formula & space group & theory & first-step mass gain due to S uptake [%] \\
\hline
Ge1 Mo1 & P213, #198 & r2SCAN & 19.0 \\
Ge3 Mo5 & I4/mcm, #140 & r2SCAN & 32.2 \\
Al2 Cu9 Y3 & Immm, #71 & r2SCAN & 2.5 \\